Calculations on tetragonal Mg2CdP2 (P-4m2, No. 115) with MACE-MPA-0 (machine-learned potential) yield a bulk modulus of 62 GPa. Calculations on a 2D slab of Tl2O (thallium(I) oxide) (two monolayers in the same orientation, thallium above thallium) with DFT (r2SCAN) yield a binding energy of the two layers of 0.059 J/m². With DFT (r2SCAN), we obtain for Sn2Pb2Se2TeS (P4/mmm) (2 + 2 superlattice) a formation energy of -0.46 eV/atom. With HSE06@PBE, we obtain for a 2D slab of MoTe2 (molybdenum ditelluride) (two monolayers in the same orientation, tellurium above tellurium) a computed band gap of 1.49 eV.